Calculated properties

formula, space group, system, functional, remark, result
amorphous InGaZnO4 network, -, "one N2 molecule, bottleneck of one cell, d(center–nearest atom) = 0.66 Å in the unperturbed host, guest–host d_min = 2.24 Å for N···Zn", rev-vdW-DF2 on r2SCAN+rVV10 geometries, "not checked against measurements; a learned potential made the glass; bonds of the glass change; one of the path's saddles is unconfirmed, so the barrier may be too low; a lower path may be missing", "barrier to permeation (highest point of the easiest path through the glass, relative to the free gas) 3.61 eV; barrier to diffusion (highest point of the easiest path through the glass, relative to the lowest site) 2.28 eV"
Os (osmium), P63/mmc, "vacancy-mediated migration of Ir, Os-site substitutional–vacancy pair, vacancy also on the Os site", optB86b-vdW on r2SCAN geometries, the same calculation in r2SCAN missed its lab check on differences between solutes, activation energy of diffusion with equilibrium vacancies 6.24 eV; activation energy of diffusion at a fixed vacancy concentration 2.93 eV
"Si dangling bond (Ge, O, Si back bonds) near the interface in HfO2/SiO2/Si0.5Ge0.5(001) strained to match Si", -, "0.4 Å into the Si0.5Ge0.5 from interface 4, the lower (001) face of Si0.5Ge0.5 against SiO2, total charge 0, reaction: among the atoms of Si• + HF, a step that breaks Hf-F and forms Si-F", r²SCAN, one path at one site in one model; the reactants have a lower arrangement; not checked against measurements, energy of the initial state relative to the neutral dangling bond alone and HF in the gas -1.99 eV
gas-phase ion-pair formation e⁻ + Sc(OEt)3 → Sc(OEt)2⁺ + OEt⁻ + e⁻, -, -, B2GP-PLYP-D3(BJ)//ωB97X-D3(BJ), not checked against measurements, thermochemical threshold energy at 0 K 8.93 eV
(111) surface of iridium with 25% of its fcc hollows occupied by oxygen in a 2×2 superstructure, -, "surface Ir atom (bonded to O and 9 Ir, and to Br of the adsorbate; 1.1 Å below the adsorbate-free surface's top heavy atom) beside intact adsorbed SiBr4, adsorbed at a surface density of 0.98 × 10¹⁴ per cm²", r2SCAN+rVV10, "at best metastable, as a reacted form is lower", bond length Ir-O 2.04 Å; shortest bond length Ir-Ir 2.62 Å; longest bond length Ir-Ir 2.91 Å; bond length Ir-Br (to the adsorbate) 2.67 Å
α-Ga2O3, R-3c, "interstitial Ar, with the pure elements as reservoirs", HSE06, a lower state may be missing; the guest may have taken a host atom's site; not checked against measurements, formation energy with Fermi level at valence band top (charge +4) 2.53 eV
H-covered Si(111), -, "reaction Cl(g) + H* → HCl(g) (abstraction by a radical) at a surface Si atom, 1.15 nm² cell", r2SCAN+rVV10, "this method missed its lab check on barriers; a lower path may exist; a state is metallic, and so sensitive to the k-mesh; other bonds change too; the surface has already gained unpaired spins", activation barrier (from the adsorbed state) 0.75 eV
substitutional W on the Ru sublattice at the Σ9 (221)/[1-10] STGB in CsCl-type RuAl, -, 1 solute atom per 0.80 nm², RPBE, not checked against measurements, segregation energy from a substitutional site in bulk RuAl (negative if bound) (most stable site) -0.98 eV
zinc-blende AlAs, F-43m, "O on As's site, net spin 0 μB at charge +1 and 1 μB at charge 0", r²SCAN, -, mass-weighted displacement ΔQ between the charge states (+1/0) 2.84 amu^½ Å; largest displacement of an atom between the charge states (+1/0) 0.49 Å
amorphous In-Ga-Zn-O (In:Ga:Zn = 3:2:1), -, "In atom (bonded to 5 O and 1 H; to 6 O without the defect; 2.01 Å from the defect) at an O vacancy holding one H (charge -1; as H on metal; the missing O was bonded to 3 In; nearest metals In at 1.9 Å, In at 2.0 Å, In at 2.4 Å, In at 3.0 Å and Ga at 3.5 Å)", HSE06 on r2SCAN geometries, "such values missed their lab check, which had only other elements; a learned potential made the glass; metals trap two of the electrons, and in HSE06 such forms are almost never as stable as charge +1", quadrupole coupling C_Q of ¹¹⁵In 264 MHz
monoclinic hafnium dioxide, P21/c, "Ta–N complex (Ta_Hf–N_O), 3-coordinate O site, mean O–Hf bond length 2.08 Å, spin-only moments 1 μB (charge +3) and 0 μB (charge +2), charge +3 in a higher-lying local minimum", r²SCAN, one charge is never the lowest (negative U); the pair isn't bound at some charges; from an extrapolated curve; such values missed their lab check, "relaxation energy (charge +3, from the geometry of charge +2) 1.10 eV; Huang Rhys factor (charge +3, from the geometry of charge +2) 28"
orthorhombic antimony(III) sulfide, -, "Sb-site P (P_Sb), at the 4c position, 6 × S at ⟨d⟩ = 2.84 Å, under the growth limit most favourable to the dopant (Δμ_P = 0 eV, Δμ_Sb = -0.14 eV, zero = pure element)", r2SCAN+rVV10 with HSE06 band edges, not checked against measurements, formation energy with Fermi level at valence band top (charge +1) 0.17 eV; formation energy with Fermi level at valence band top (charge -1) 2.27 eV
α-cristobalite SiO2(101) with 4.9 single silanols per nm², -, "band of the Si-O stretch of O bonded to Hf and Si (one mode per cell) at the reacting site after the step Hf-O-H* + GaMe3 → Hf-O-GaMe2* + CH4 (earlier: HfCl4 binds at O-H and loses Cl as HCl, then H2O replaces the grafted group's Cl with OH, releasing HCl (three times)), 1.6 nm² cell", PBEsol, such values missed their lab check in r2SCAN+rVV10; the product may have lower forms, harmonic wavenumber 1013 cm-1
bare α-Al2O3(0001), -, "ordered monolayer of the phosphonic acid C6H2F5O3P (R-PO(OH)2 → RPO3H* + H*, R = pentafluorophenyl, H* on a surface anion), 3.41 molecules per nm², 2 per cell", optB88-vdW on rev-vdW-DF2 geometries, "not checked against measurements; protons moved, so the layer isn't quite the equation's product; includes a rearrangement of the surface", "reaction energy per molecule (from the uncoated surface and the gas, negative if favourable) -4.38 eV"
β-Si3N4(0001) with 6.0 NH2 and 6.0 NH per nm², -, "etch step (*N)2(*NH)Si(NH2) + HCl(g) → (*N)2(*NH)SiCl + NH3(g) (HCl replacing NH2), 1.50 nm² cell", transition-state theory on HSE06-D3(BJ)//r2SCAN+rVV10, r2SCAN+rVV10 missed its lab check on barriers; a higher saddle may lie on the way; the saddle covers only a later part of the step, "log10 of the rate of crossing the barrier in s⁻¹ (from the gas at 1 Torr, per free site, 250 °C) -7.2; log10 of the rate of crossing the barrier in s⁻¹ (from the gas at 1 Torr, per free site, 600 °C) -3.2; log10 of the rate constant of crossing the barrier in s⁻¹ (from the adsorbed state, 25 °C) -20.0; log10 of the rate constant of crossing the barrier in s⁻¹ (from the adsorbed state, 250 °C) -5.8; log10 of the rate constant of crossing the barrier in s⁻¹ (from the adsorbed state, 600 °C) 1.8"
gaseous SiBrI, -, name: bromoiodosilylene, G0W0@ωB97X-D3(BJ)//ωB97X-D3(BJ), -, "binding energy of occupied level 1 (counted from the highest, with levels of like energy grouped) 9.4 eV; binding energy of occupied level 2 (counted from the highest, with levels of like energy grouped) 10.0 eV; binding energy of occupied level 3 (counted from the highest, with levels of like energy grouped) 10.3 eV; binding energy of occupied level 4 (counted from the highest, with levels of like energy grouped) 11.8 eV; binding energy of occupied level 5 (counted from the highest, with levels of like energy grouped) 12.5 eV; binding energy of occupied level 6 (counted from the highest, with levels of like energy grouped) 16.1 eV"